Calculated properties

Crystal; Symmetry; System; Theory; Result
Sc2MnPd9; P4/mmm, No. 123; -; HSE06 hybrid DFT; "density of states within about 0.4 eV of the Fermi level 0.502 states/eV per atom; spin polarisation near the Fermi level -12.66 %; largest spin moment on one atom 4.485 μB"
WSi5C6; P2, No. 3; B dopant on a C site (B_C) (next to 3 Si and 1 W), substitution level 1/12; r2SCAN meta-GGA; density of states within about 0.4 eV of the Fermi level 0.344 states/eV per atom
Hf3TiCr2Si4; Amm2, No. 38; -; GGA-PBEsol; "density of states within about 0.4 eV of the Fermi level 0.567 states/eV per atom; highest zone-centre vibration of the computed cell 484.6 cm⁻¹"
Zr3InB; Pm-3m; neutral B vacancy, 35-atom cell; GGA-PBEsol; density of states within about 0.4 eV of the Fermi level 0.719 states/eV per atom
Zr5BN4; I4/m, No. 87; -; optB88-vdW; density of states within about 0.4 eV of the Fermi level 0.285 states/eV per atom
C49 titanium disilicide; -; -; GGA-PBEsol; density of states within about 0.4 eV of the Fermi level 0.284 states/eV per atom
BaLaAu2Zn2; P-3m1, No. 164; Ga dopant on a Zn site (Ga_Zn), 12.5% Ga-doped; GGA-PBEsol; density of states within about 0.4 eV of the Fermi level 0.704 states/eV per atom
SnGe14C; P3m1; neutral C vacancy, 64-atom cell; r2SCAN meta-GGA; density of states within about 0.4 eV of the Fermi level 0.107 states/eV per atom
Mn2Co3Ga; P-3m1, No. 164; -; HSEsol; "density of states within about 0.4 eV of the Fermi level 0.377 states/eV per atom; spin polarisation near the Fermi level -24.03 %; largest spin moment on one atom 3.540 μB"
Ir3Co5; I4/mmm, No. 139; Cu dopant on a Co site (Cu_Co) (next to 8 Co and 4 Ir), substitution level 1/20; r²SCAN+rVV10; "density of states within about 0.4 eV of the Fermi level 0.991 states/eV per atom; spin polarisation near the Fermi level -37.32 %; net spin moment of the cell 47.2 μB; largest spin moment on one atom 2.104 μB"
rock-salt hafnium(IV) carbide; -; Sb dopant on a Hf site (Sb_Hf), substitution level 1/16; HSE06 hybrid DFT; density of states within about 0.4 eV of the Fermi level 0.112 states/eV per atom
TaNb2MoCo12; I4mm; neutral Nb vacancy (site 1 of 2), 32-atom cell; GGA-PBEsol; "density of states within about 0.4 eV of the Fermi level 1.163 states/eV per atom; spin polarisation near the Fermi level -31.13 %; net spin moment of the cell 13.53 μB; largest spin moment on one atom 0.915 μB"